Calculated properties

Compound & System & Functional & Remark & Result \\
\hline
SiH$_{3}$Cl* → SiH$_{2}$Cl* + H* on the Si-terminated tetragonal MoSi$_{2}$(112) surface with 9.7 CO/nm² preadsorbed & slab cell with a surface area of 1.24 nm² & harmonic transition-state theory on rev-vdW-DF2 & this method missed its lab check on clean surfaces' barriers; the surface itself rearranges; the layer rearranges into a lower form than its reference; an adsorbed state may be short-lived; the layer has a lower arrangement that the search missed; counts from the reactant's rearranged layer; the top may be too high, as its layer is in a higher form than the reactant's; may include a further rebuilding of the surface & log10 of the forward rate coefficient in s⁻¹ at 200 °C -9.8; log10 of the forward rate coefficient in s⁻¹ at 300 °C -6.0; log10 of the forward rate coefficient in s⁻¹ at 400 °C -3.3 \\
surface decomposition of CH$_{3}$NCH* to CH$_{3}$NC* + H* on the Si termination of Mo$_{5}$Si$_{3}$(110) & - & harmonic transition-state theory on optB88-vdW//rev-vdW-DF2 & the same calculation in rev-vdW-DF2 missed its lab check on barriers; the barrier may be too low, as DFT didn't follow the whole path; a much lower path may exist & log10 of the forward rate coefficient in s⁻¹ at 200 °C 3.3; log10 of the forward rate coefficient in s⁻¹ at 300 °C 5.4; log10 of the forward rate coefficient in s⁻¹ at 400 °C 6.8; log10 k$_{b}$ (s⁻¹ per site, unit coverages) at 300 °C 6.2 \\
reaction Me-amd* → CH3NC(CH3)NCH2* + H* on Al/Cu-terminated η2-CuAl(001) (axes b < c < a) & Me-amd: N,N'-dimethylacetamidinate & harmonic transition-state theory on optB88-vdW//rev-vdW-DF2 & the same calculation in rev-vdW-DF2 missed its lab check on barriers & log10 of the forward rate coefficient in s⁻¹ at 200 °C -4.2; log10 of the forward rate coefficient in s⁻¹ at 300 °C -1.2; log10 of the forward rate coefficient in s⁻¹ at 400 °C 0.8; log10 k$_{b}$ (s⁻¹ per site, unit coverages) at 300 °C -1.3 \\
splitting of RhCl(CO)$_{2}$* into RhCl(CO)* and CO* on the (111) face of rhodium with preadsorbed zinc at 15.9 × 10¹⁴ cm⁻² & slab cell with a surface area of 1.01 nm² & harmonic transition-state theory on rev-vdW-DF2 & this method missed its lab check on clean surfaces' barriers; it may split as it lands; may be too fast, as any rise to the separated fragments isn't counted & log10 of the forward rate coefficient in s⁻¹ at 200 °C 2.6; log10 of the forward rate coefficient in s⁻¹ at 300 °C 4.3; log10 of the forward rate coefficient in s⁻¹ at 400 °C 5.6 \\
reaction Ru(CH2CHCHCH2)(PhEt)* → Ru(CH2CHCHCH)(PhEt)* + H* on Ru(10-11) & PhEt: ethylbenzene & harmonic transition-state theory on r2SCAN+rVV10//rev-vdW-DF2 & the same calculation in rev-vdW-DF2 missed its lab check on barriers; an adsorbate's ring lies on the surface, and has nearly left its metal & log10 of the forward rate coefficient in s⁻¹ at 200 °C 10.5; log10 of the forward rate coefficient in s⁻¹ at 300 °C 11.0; log10 of the forward rate coefficient in s⁻¹ at 400 °C 11.3 \\
surface reaction Si$_{3}$H$_{8}$(ads) → SiH$_{3}$SiHSiH$_{3}$(ads) + H(ads) on Ni/Si-terminated NiSi(111) initially covered with 6.9 Cl adatoms per nm² & slab cell with a surface area of 1.16 nm² & harmonic transition-state theory on r2SCAN+rVV10//rev-vdW-DF2 & the same calculation in rev-vdW-DF2 missed its lab check on clean surfaces' barriers; an adsorbed state may be short-lived; no saddle was found on the path & log10 of the forward rate coefficient in s⁻¹ at 200 °C 2.8; log10 of the forward rate coefficient in s⁻¹ at 300 °C 4.5; log10 of the forward rate coefficient in s⁻¹ at 400 °C 5.6 \\
the reaction Ir(Me-amd)(CO)2* → Ir(CH3NC(CH3)NCH2)(CO)2* + H* on Ir(111) precovered with 7.4 Si per nm² & 1.61 nm² cell, Me-amd: N,N'-dimethylacetamidinate & harmonic transition-state theory on rev-vdW-DF2 & this method missed its lab check on clean surfaces' barriers; the surface itself rearranges; may be too fast, as any rise to the separated fragments isn't counted & log10 of the forward rate coefficient in s⁻¹ at 200 °C 2.4; log10 of the forward rate coefficient in s⁻¹ at 300 °C 4.3; log10 of the forward rate coefficient in s⁻¹ at 400 °C 5.6; log10 of the reactive uptake coefficient per gas-surface collision at T = 300 °C 0.0 \\
the reaction CH3CH(CH3)OH* → CH3C(CH3)OH* + H* on Mo(110) precovered with 2.3 (EtCp) per nm² & 1.75 nm² cell & harmonic transition-state theory on RPBE//rev-vdW-DF2 & may be too fast, as any rise to the separated fragments isn't counted; the reactant is unbound in this method, so this means little & log10 of the forward rate coefficient in s⁻¹ at 200 °C -2.9; log10 of the forward rate coefficient in s⁻¹ at 300 °C -0.2; log10 of the forward rate coefficient in s⁻¹ at 400 °C 1.7 \\
reaction Ru(Me-amd)2(CO)2* → Ru(Me-amd)2(CO)* + CO* on Al-terminated RuAl(100) precovered with 22.3 Ru per nm² & 1.61 nm² cell, Me-amd: N,N'-dimethylacetamidinate & harmonic transition-state theory on rev-vdW-DF2 & this method missed its lab check on clean surfaces' barriers; an adsorbed state may be short-lived; the program warned about an electronic state; the search may have missed a lower arrangement of the layer; may be too fast, as any rise to the separated fragments isn't counted & log10 of the forward rate coefficient in s⁻¹ at 200 °C 9.5; log10 of the forward rate coefficient in s⁻¹ at 300 °C 10.2; log10 of the forward rate coefficient in s⁻¹ at 400 °C 10.6 \\
the reaction COH* → OH* + C* on Si-terminated ZrSi2(021) (axes c < a < b) & - & harmonic transition-state theory on r2SCAN+rVV10//rev-vdW-DF2 & the same calculation in rev-vdW-DF2 missed its lab check on barriers & log10 of the forward rate coefficient in s⁻¹ at 200 °C 8.5; log10 of the forward rate coefficient in s⁻¹ at 300 °C 9.1; log10 of the forward rate coefficient in s⁻¹ at 400 °C 9.6; log10 k$_{b}$ (s⁻¹ per site, unit coverages) at 300 °C -9.9 \\
the reaction Al(EtCp)Cl2* → Al(EtCp)Cl* + Cl* on Al-terminated Ni2Al3(10-11) & - & harmonic transition-state theory on rev-vdW-DF2 & this method missed its lab check on barriers & log10 of the forward rate coefficient in s⁻¹ at 200 °C 9.7; log10 of the forward rate coefficient in s⁻¹ at 300 °C 10.0; log10 of the forward rate coefficient in s⁻¹ at 400 °C 10.3; log10 k$_{b}$ (s⁻¹ per site, unit coverages) at 300 °C 9.4; log10 of the reactive uptake coefficient per gas-surface collision at T = 300 °C 0.0 \\
the reaction SiCl4* → SiCl3* + Cl* on Si-terminated C54-TiSi2(111) precovered with 8.8 CH3 per nm² & 1.36 nm² cell & harmonic transition-state theory on optB88-vdW//rev-vdW-DF2 & the same calculation in rev-vdW-DF2 missed its lab check on clean surfaces' barriers; the surface itself rearranges; may include a further rebuilding of the surface; the barrier may be too low, as DFT didn't follow the whole path; may be too fast, as any rise to the separated fragments isn't counted & log10 of the forward rate coefficient in s⁻¹ at 200 °C -4.3; log10 of the forward rate coefficient in s⁻¹ at 300 °C -1.3; log10 of the forward rate coefficient in s⁻¹ at 400 °C 0.8; log₁₀ of the reaction probability per gas-surface collision at 300 °C, without blocking by the layer -13.2 \\
reaction AlH2(Cp)* → AlH2* + (Cp)* on Al-terminated NiAl(100) & - & harmonic transition-state theory on optB88-vdW//rev-vdW-DF2 & the same calculation in rev-vdW-DF2 missed its lab check on barriers; an adsorbate's ring lies on the surface, and has nearly left its metal; the barrier may be far too high, as the top wasn't joined to the reactant; no saddle, as the path falls straight to the products & log10 of the forward rate coefficient in s⁻¹ at 200 °C 8.7; log10 of the forward rate coefficient in s⁻¹ at 300 °C 9.7; log10 of the forward rate coefficient in s⁻¹ at 400 °C 10.3 \\
Langmuir–Hinshelwood step HCl* + O* → OH* + Cl* on Al/Rh-terminated RhAl(110) & - & harmonic transition-state theory on RPBE//rev-vdW-DF2 & no saddle, as the path falls straight to the products & log10 k$_{fwd}$ (s⁻¹ per site, unit coverages) at 200 °C 13.0; log10 k$_{fwd}$ (s⁻¹ per site, unit coverages) at 300 °C 12.9; log10 k$_{fwd}$ (s⁻¹ per site, unit coverages) at 400 °C 12.7; log10 k$_{b}$ (s⁻¹ per site, unit coverages) at 300 °C 7.6 \\
CHCHC(ads) → CHC(ads) + CH(ads) on Al-terminated ZrAl3-type ZrAl$_{3}$(110) & - & harmonic transition-state theory on rev-vdW-DF2 & this method missed its lab check on barriers & log10 of the forward rate coefficient in s⁻¹ at 200 °C -0.5; log10 of the forward rate coefficient in s⁻¹ at 300 °C 1.9; log10 of the forward rate coefficient in s⁻¹ at 400 °C 3.6; log10 k$_{b}$ (s⁻¹ per site, unit coverages) at 300 °C 5.4 \\
the reaction NbF5* → NbF4* + F* on Si-terminated NbSi2(10-12) precovered with 5.2 I per nm² & 1.53 nm² cell & harmonic transition-state theory on optB88-vdW//rev-vdW-DF2 & the same calculation in rev-vdW-DF2 missed its lab check on clean surfaces' barriers; the saddle is mainly another motion than the bond's breaking; may be too fast, as any rise to the separated fragments isn't counted & log10 of the forward rate coefficient in s⁻¹ at 200 °C 7.8; log10 of the forward rate coefficient in s⁻¹ at 300 °C 8.6; log10 of the forward rate coefficient in s⁻¹ at 400 °C 9.1 \\
reaction Al(CH3CH(CH2)CH3)3* → Al(CH3CH(CH2)CH3)2* + CH3CH(CH2)CH3* on Al/Sc-terminated Al3Sc(111) precovered with 2.5 (Cp) per nm² & slab cell with a surface area of 2.03 nm² & harmonic transition-state theory on RPBE//rev-vdW-DF2 & the surface itself rearranges; may be too fast, as any rise to the separated fragments isn't counted; the reactant is unbound in this method, so this means little & log10 of the forward rate coefficient in s⁻¹ at 200 °C -5.3; log10 of the forward rate coefficient in s⁻¹ at 300 °C -2.4; log10 of the forward rate coefficient in s⁻¹ at 400 °C -0.5 \\
surface reaction SiH$_{2}$Cl$_{2}$* → SiHCl$_{2}$* + H* on the (110) face of CsCl-type RuSi with mixed Ru–Si termination and 3.1 preadsorbed PF$_{3}$ per nm² & slab cell with a surface area of 0.97 nm² & harmonic transition-state theory on rev-vdW-DF2 & this method missed its lab check on clean surfaces' barriers; it may split as it lands & log10 of the forward rate coefficient in s⁻¹ at 200 °C 11.3; log10 of the forward rate coefficient in s⁻¹ at 300 °C 11.6; log10 of the forward rate coefficient in s⁻¹ at 400 °C 11.9 \\
the reaction cyclo[CH2CH2CH2CHCH]* → cyclo[CH2CH2CHCHCH]* + H* on Mo/N-terminated β-Mo2N(001) & - & harmonic transition-state theory on rev-vdW-DF2 & this method missed its lab check on barriers & log10 of the forward rate coefficient in s⁻¹ at 200 °C 11.3; log10 of the forward rate coefficient in s⁻¹ at 300 °C 11.5; log10 of the forward rate coefficient in s⁻¹ at 400 °C 11.7; log10 k$_{b}$ (s⁻¹ per site, unit coverages) at 300 °C 6.1; log10 of the reactive uptake coefficient per gas-surface collision at T = 300 °C 0.0 \\
reaction SiCl4* → SiCl3* + Cl* on Si-terminated PtSi(011) (axes b < a < c) precovered with 3.8 CH2CHCH2 per nm² & slab cell with a surface area of 1.58 nm² & harmonic transition-state theory on r2SCAN+rVV10//rev-vdW-DF2 & the same calculation in rev-vdW-DF2 missed its lab check on clean surfaces' barriers; the barrier may be too high, as the path starts above the reactants' lowest state; the barrier may be too low, as DFT didn't follow the whole path; may be too fast, as any rise to the separated fragments isn't counted & log10 of the forward rate coefficient in s⁻¹ at 200 °C -3.0; log10 of the forward rate coefficient in s⁻¹ at 300 °C -0.2; log10 of the forward rate coefficient in s⁻¹ at 400 °C 1.9; log₁₀ of the reaction probability per gas-surface collision at 300 °C, without blocking by the layer -11.7 \\
elementary step CH$_{2}$CCHNCH$_{2}$* → CH$_{2}$CCHNCH* + H* on the Al/Cu-terminated θ-CuAl$_{2}$(101) surface & - & harmonic transition-state theory on r2SCAN+rVV10//rev-vdW-DF2 & the same calculation in rev-vdW-DF2 missed its lab check on barriers & log10 of the forward rate coefficient in s⁻¹ at 200 °C 3.2; log10 of the forward rate coefficient in s⁻¹ at 300 °C 5.0; log10 of the forward rate coefficient in s⁻¹ at 400 °C 6.3; log10 k$_{b}$ (s⁻¹ per site, unit coverages) at 300 °C 5.9; log10 of the reactive uptake coefficient per gas-surface collision at T = 300 °C 0.0 \\
the reaction COH* → CO* + H* on Hf/N-terminated HfN(100) & - & harmonic transition-state theory on optB88-vdW//rev-vdW-DF2 & the same calculation in rev-vdW-DF2 missed its lab check on barriers & log10 of the forward rate coefficient in s⁻¹ at 200 °C 5.3; log10 of the forward rate coefficient in s⁻¹ at 300 °C 6.6; log10 of the forward rate coefficient in s⁻¹ at 400 °C 7.5; log10 k$_{b}$ (s⁻¹ per site, unit coverages) at 300 °C -9.9 \\
reaction CoCl$_{2}$* + SiI$_{3}$* → CoCl* + SiClI$_{3}$* on the Co/Si-terminated CoSi$_{2}$(110) surface & - & harmonic transition-state theory on optB88-vdW//rev-vdW-DF2 & the same calculation in rev-vdW-DF2 missed its lab check on barriers; close to its periodic image, so may depend on the cell's size; only an estimate, as no saddle converged & log10 k$_{fwd}$ (s⁻¹ per site, unit coverages) at 200 °C 2.9; log10 k$_{fwd}$ (s⁻¹ per site, unit coverages) at 300 °C 4.7; log10 k$_{fwd}$ (s⁻¹ per site, unit coverages) at 400 °C 6.0; log10 k$_{b}$ (s⁻¹ per site, unit coverages) at 300 °C 7.4 \\
reaction Al(CH3)(Cp)* → Al(Cp)* + CH3* on Al/Ir-terminated IrAl(110) & - & harmonic transition-state theory on optB88-vdW//rev-vdW-DF2 & the same calculation in rev-vdW-DF2 missed its lab check on barriers; an adsorbate's ring lies on the surface, and has nearly left its metal & log10 of the forward rate coefficient in s⁻¹ at 200 °C -2.6; log10 of the forward rate coefficient in s⁻¹ at 300 °C 0.1; log10 of the forward rate coefficient in s⁻¹ at 400 °C 2.0 \\